Simulation summary

hexagonal strontium nickelate [P6$_{3}$/mmc, no. 194], +3% [1$\bar{1}$00] uniaxial strain by r2SCAN (remark: doubtful) → direction-averaged hole mass m$_{h}$ (harmonic mean) 3.921 m_e
PbMg$_{5}$S$_{4}$Se$_{2}$ [P3m1, no. 156] by r2SCAN (remark: doubtful) → direction-averaged hole mass m$_{h}$ (harmonic mean) 3.237 m_e
C$_{6}$H$_{2}$F$_{4}$O$_{2}$ [P2$_{1}$/c, no. 14] by mBEEF (remark: doubtful) → direction-averaged hole mass m$_{h}$ (harmonic mean) 3.412 m_e
K2Au2ZrTe4 [C2] by r2SCAN (remark: doubtful) → direction-averaged hole mass m$_{h}$ (harmonic mean) 0.970 m_e
Pb$_{2}$CdSnTe$_{4}$ [R3m, no. 160] by TPSS → direction-averaged hole mass m$_{h}$ (harmonic mean) 0.344 m_e
C$_{4}$H$_{8}$N$_{10}$O$_{8}$ [P$\bar{1}$, no. 2] by r2SCAN+D4 (remark: doubtful) → direction-averaged hole mass m$_{h}$ (harmonic mean) 6.850 m_e
Ba4CuAuBi2 [P4/mmm] by r2SCAN → direction-averaged hole mass m$_{h}$ (harmonic mean) 0.159 m_e
C6H7NO3 [P21/m], at 1.5 GPa by HSE03 (remark: doubtful) → direction-averaged hole mass m$_{h}$ (harmonic mean) 2.090 m_e
Si2HCl5 [P21/c] by vdW-DF2 → direction-averaged hole mass m$_{h}$ (harmonic mean) 2.689 m_e
Be3HgSe4 [P-43m] by HLE17 → direction-averaged hole mass m$_{h}$ (harmonic mean) 0.413 m_e
Ga$_{2}$Te$_{2}$ClBr [Cm, no. 8], keeping the Al$_{2}$Te$_{2}$ClBr lattice by LDA → direction-averaged hole mass m$_{h}$ (harmonic mean) 0.394 m_e
MgBeZn$_{4}$S$_{6}$ [Cm, no. 8], -1% [100] uniaxial strain by PBEsol → direction-averaged hole mass m$_{h}$ (harmonic mean) 0.581 m_e, total energy per atom referenced to zero strain 0.568 meV/atom, σ$_{uniaxial}$ (tensile > 0) -0.882 GPa
Al5PAs3Sb [C2], C2 order with 50% unlike pairs by PBEsol → direction-averaged hole mass m$_{h}$ (harmonic mean) 0.248 m_e, modulus of rigidity (Hill average) 37.86 GPa, Young's modulus E in the Hill approximation 96.28 GPa, maximum phonon frequency at Γ (simulation cell) 413.8 cm^-1, relative energy taking the Imm2 atomic ordering with 20% unlike-species pairs as zero -2.894 meV/atom, Poisson's ratio from the Hill-averaged bulk and shear moduli 0.271
Ca$_{4}$Zr$_{3}$O$_{10}$ [I4/mmm, no. 139] by mBEEF → direction-averaged hole mass m$_{h}$ (harmonic mean) 1.528 m_e
C$_{16}$H$_{6}$Cl$_{2}$N$_{4}$ [P2$_{1}$/c, no. 14], under 4 GPa by r2SCAN → direction-averaged hole mass m$_{h}$ (harmonic mean) 1.796 m_e
Mg2Zn3S2Se3 [Imm2], +2% biaxial strain in the (010) plane by r2SCAN → direction-averaged hole mass m$_{h}$ (harmonic mean) 0.487 m_e, total energy per atom referenced to zero strain 6.490 meV/atom, average in-plane stress (tensile positive) 2.262 GPa